Cu4Co4Pt2MnNi [I4/mmm] was studied in LDA (remark: doubtful: it includes the strain energy of another functional's geometry), where its ΔHf equals 0.15 eV per atom.
Within LDA, BaTa2Se6 [P-31m] is found to have an elastic tensor component C44 of 7.65 GPa.
ReNi8 [I4/mmm] was studied in MACE-MPA-0 (machine-learned potential), where its elastic tensor component C44 equals 140.1 GPa, its Poisson's ratio (Voigt–Reuss–Hill average) equals 0.297, its longitudinal sound speed in the polycrystalline material equals 5.917 km s⁻¹, its transverse wave speed cT in a polycrystalline solid equals 3.178 km s⁻¹ and its Debye temperature from elastic constants equals 470.1 K.
Y2Ru4Ge2AsP [Amm2] was studied in PET-OMAD-S (machine-learned potential), where its VRH shear modulus G equals 72.05 GPa, its Hill-averaged Young's modulus equals 185.5 GPa, its highest Γ-point phonon frequency of the simulation cell equals 364.9 1/cm, its YRu2GeP–YRu2GeAs mixing energy (I4mm endmembers as reference) equals 1.824 meV per atom, its Poisson's ratio (Voigt–Reuss–Hill average) equals 0.287 and its longitudinal sound speed in the polycrystalline material equals 5.400 km s⁻¹.
Mg2Sc2Si2O [I4/mmm] was studied in SevenNet-l3i5 (machine-learned potential), where its VRH shear modulus G equals 36.79 GPa, its Hill-averaged Young's modulus equals 93.84 GPa, its elastic tensor component C11 equals 148.8 GPa, its elastic tensor component C12 equals 46.93 GPa, its elastic tensor component C13 equals 33.30 GPa and its elastic tensor component C33 equals 110.9 GPa.
NaLa2RbTe4 [P2/m] was studied in r²SCAN, where its ΔHf equals -1.69 eV per atom.
TiMo [Cmmm] was studied in HSE06, where its DOS near EF (about ±0.2 eV) equals 0.827 states/eV per atom and its mean carrier speed at the Fermi energy equals 5.838 10⁵ m/s.
CaAs2 [P2_1/m] was studied in PBEsol, where its bulk modulus equals 50 GPa.
TiMn3Au8 [Immm] was studied in PBEsol (remark: doubtful: it relaxed to a cell whose proportions differ from the given one's by over 8%), where its ΔHf equals -0.16 eV per atom.
RbPbIrH6 [P3m1] was studied in PBEsol, where its ε(0) equals 20.2.
ordered PbGe0.5Si3.5 [R3m] was studied in r²SCAN (remark: without LO-TO splitting), where its highest Γ-point phonon frequency equals 476 1/cm.
Within M11-L, Mg2AlBiO6 [R3] (remark: doubtful) is found to have a harmonic mean of the directional hole effective masses of 2.677 mₑ.
Within evGW0@r²SCAN, Hf2ZrTiS4Se4 [P1] is found to have a calculated VBM–CBM gap of 1.25 eV.
AgGa3P2Se2 [P-4m2] was studied in LDA, where its ΔHf equals -0.38 eV per atom.
CdRhNiPb [F-43m] was studied in PBEsol (remark: without LO-TO splitting), where its highest Γ-point phonon frequency equals 165 1/cm.
Within rVV10, HfSSe [P3m1] (at p = 6 GPa) (remark: without LO-TO splitting) is found to have a highest Γ-point phonon frequency of 335 1/cm.